According to DFT (r2SCAN), hexagonal B6 Hf2 Ta1 in P6/mmm, No. 191 has an average net Bader charge per Hf atom of 1.68 e, an average net Bader charge per Ta atom of 1.49 e and an average net Bader charge per B atom of -0.81 e. According to DFT (r2SCAN), tetragonal Ca1 Fe1 Ir1 Si2 in I-4m2, No. 119 has an average net Bader charge per Ca atom of 1.39 e, an average net Bader charge per Fe atom of 0.12 e, an average net Bader charge per Ir atom of -1.95 e and an average net Bader charge per Si atom of 0.22 e. At the r2SCAN+rVV10 level, trigonal Br9 Cd2 Cs3 Hg1 in P-3m1, No. 164 shows an average net Bader charge per Cs atom of 0.87 e, an average net Bader charge per Hg atom of 0.80 e, an average net Bader charge per Cd atom of 1.10 e and an average net Bader charge per Br atom of -0.62 e. According to DFT (r2SCAN), tetragonal Bi1 Ge5 La8 in I-4, No. 82 has an average net Bader charge per La atom of 1.38 e, an average net Bader charge per Ge atom of -1.89 e and an average net Bader charge per Bi atom of -1.61 e. According to DFT (r2SCAN), orthorhombic Ge1 Pd1 Pt14 in Cmmm, No. 65 has an average net Bader charge per Pd atom of 0.10 e, an average net Bader charge per Pt atom of -0.06 e and an average net Bader charge per Ge atom of 0.75 e. At the DFT (r2SCAN) level, Ca2LaSiN in P4/mmm shows an average net Bader charge per Ca atom of 1.36 e, an average net Bader charge per La atom of 1.52 e, an average net Bader charge per Si atom of -2.30 e and an average net Bader charge per N atom of -1.95 e. At the DFT (r2SCAN) level, tetragonal Al3 Co4 Ti1 in I4/mmm, No. 139 shows an average net Bader charge per Ti atom of 1.38 e, an average net Bader charge per Co atom of -1.76 e and an average net Bader charge per Al atom of 1.88 e. According to DFT (r2SCAN), orthorhombic Mg5 Sn1 Y6 in Cmmm, No. 65 has an average net Bader charge per Y atom of 1.10 e, an average net Bader charge per Mg atom of -0.83 e and an average net Bader charge per Sn atom of -2.46 e. According to DFT (r2SCAN), rhombohedral barium carbonate in R3m, No. 160 has an average net Bader charge per Ba atom of 1.68 e, an average net Bader charge per C atom of 2.33 e and an average net Bader charge per O atom of -1.34 e. According to DFT (r2SCAN), rhombohedral barium fluorosilicate in R-3m, No. 166 has an average net Bader charge per Ba atom of 1.79 e, an average net Bader charge per Si atom of 3.42 e and an average net Bader charge per F atom of -0.87 e. At the DFT (r2SCAN) level, CsEu(BH4)3 in P21212 shows an average net Bader charge per Cs atom of 0.89 e, an average net Bader charge per Eu atom of 1.59 e, an average net Bader charge per B atom of 1.79 e and an average net Bader charge per H atom of -0.65 e. At the DFT (r2SCAN) level, monoclinic Cs1 La1 O6 Se2 in C2/c, No. 15 shows an average net Bader charge per Cs atom of 0.89 e, an average net Bader charge per La atom of 2.28 e, an average net Bader charge per Se atom of 2.00 e and an average net Bader charge per O atom of -1.20 e.